tetragonal WRu2Al (P4/mmm, no. 123) by DFT-PBEsol (remark: without LO-TO splitting) => top optical phonon 350 cm⁻¹
cubic MgIrRhAl (F-43m, no. 216) by PET-OMat-S (machine-learned potential) (remark: without LO-TO splitting) => top optical phonon 343 cm⁻¹
tetragonal CoNi4 (I4/m, no. 87) by MEAM (force field) (remark: without LO-TO splitting) => top optical phonon 307 cm⁻¹
monoclinic In3GaN2As2 (Cm, no. 8) by DFT-PBEsol (remark: without LO-TO splitting) => top optical phonon 531 cm⁻¹
Li2Cu2TiS4 (I-42m) by DFT-PBEsol (remark: without LO-TO splitting) => top optical phonon 458 cm⁻¹
tetragonal Mg2Rh2Zn (P4/mbm, no. 127) by PET-OMat-S (machine-learned potential) (remark: without LO-TO splitting) => top optical phonon 304 cm⁻¹
monoclinic NbWAl6 (C2/m, no. 12) by PET-OMat-S (machine-learned potential) (remark: without LO-TO splitting) => top optical phonon 366 cm⁻¹
tetragonal TaPt (P4/mmm, no. 123) by EAM (force field) (remark: doubtful: it relaxed to a cell whose proportions differ from the given one's by over 8%; without LO-TO splitting) => top optical phonon 136 cm⁻¹
cubic MnRuNiGa (F-43m, no. 216) by MACE-MPA-0 (machine-learned potential) (remark: without LO-TO splitting) => top optical phonon 213 cm⁻¹
monoclinic Tl2WCl4Br2 (C2/m, no. 12) by DFT-PBEsol (remark: without LO-TO splitting) => top optical phonon 339 cm⁻¹
monoclinic Ti2TaMo6 (C2/m, no. 12) by EAM (force field) (remark: without LO-TO splitting) => top optical phonon 294 cm⁻¹
tetragonal TiFe2Al5 (I4/mmm, no. 139) by DFT-PBEsol (remark: doubtful: it relaxed to a cell whose proportions differ from the given one's by over 8%; without LO-TO splitting) => top optical phonon 399 cm⁻¹
trigonal TaNb2VN4 (P3m1, no. 156) by DFT-r2SCAN (remark: without LO-TO splitting) => top optical phonon 639 cm⁻¹
In4AlP2As3 (Cm) by PET-OMAD-S (machine-learned potential) (remark: without LO-TO splitting) => top optical phonon 401 cm⁻¹
cubic NiCuTe (F-43m, no. 216) by MACE-MPA-0 (machine-learned potential) (remark: without LO-TO splitting) => top optical phonon 179 cm⁻¹
tetragonal ordered CsCl0.75Br0.25 (I4/mmm, no. 139) by DFT-PBEsol (remark: without LO-TO splitting) => top optical phonon 119 cm⁻¹
InAl4N5 (I-4) by PET-OMat-S (machine-learned potential) (remark: without LO-TO splitting) => top optical phonon 694 cm⁻¹
tetragonal MnCo3Al2 (P4/mmm, no. 123) by DFT-r2SCAN (remark: without LO-TO splitting) => top optical phonon 394 cm⁻¹
tetragonal LaRh2B2N (I4/mmm, no. 139) by DFT-PBEsol (remark: without LO-TO splitting) => top optical phonon 1159 cm⁻¹
tetragonal Au8Sn (I4/mmm, no. 139) by PET-OMat-S (machine-learned potential) (remark: without LO-TO splitting) => top optical phonon 118 cm⁻¹
tetragonal SrScAs (P4/nmm, no. 129) by PET-OMat-S (machine-learned potential) (remark: without LO-TO splitting) => top optical phonon 271 cm⁻¹
rhombohedral CoPt2Al4 (R-3m, no. 166) by PET-OMat-S (machine-learned potential) (remark: without LO-TO splitting) => top optical phonon 334 cm⁻¹
tetragonal MgTiIrPt (I-4m2, no. 119) by DFT-PBEsol (remark: without LO-TO splitting) => top optical phonon 351 cm⁻¹
tetragonal NbSiSb (P4/nmm, no. 129) by MACE-MPA-0 (machine-learned potential) (remark: without LO-TO splitting) => top optical phonon 312 cm⁻¹
monoclinic Ca2ZrSnS6 (P21/c, no. 14) by DFT-PBEsol (remark: without LO-TO splitting) => top optical phonon 364 cm⁻¹
tetragonal Sc2MoSi2 (P4/mbm, no. 127) by SevenNet-0 (machine-learned potential) (remark: without LO-TO splitting) => top optical phonon 384 cm⁻¹
monoclinic LaBrI2 (P21/m, no. 11) by DFT-PBEsol (remark: without LO-TO splitting) => top optical phonon 138 cm⁻¹
trigonal CdHg2ZnS4 (P3m1, no. 156) by MACE-MPA-0 (machine-learned potential) (remark: without LO-TO splitting) => top optical phonon 289 cm⁻¹
orthorhombic CaNiGa4 (Pmma, no. 51) by PET-OMat-S (machine-learned potential) (remark: without LO-TO splitting) => top optical phonon 297 cm⁻¹
hexagonal Hf6ZrTi2 (P6/mmm, no. 191) by DFT-PBEsol (remark: without LO-TO splitting) => top optical phonon 224 cm⁻¹
ZnBi2O4 (C2/m) by SevenNet-l3i5 (machine-learned potential) (remark: without LO-TO splitting) => top optical phonon 490 cm⁻¹
rhombohedral Ag4Sn2Se5 (R-3m, no. 166) by DFT-PBEsol (remark: without LO-TO splitting) => top optical phonon 196 cm⁻¹